Calculated properties

PBEsol on HSE06 geometries predicts that a B-on-N antisite defect paired with a N-on-B antisite defect in hexagonal boron nitride (at the measured lattice, charge +1, spin 1/2, about Cs symmetry) has a net unpaired spin on all boron atoms combined of 0.07 electrons and a net unpaired spin on all nitrogen atoms combined of 0.93 electrons.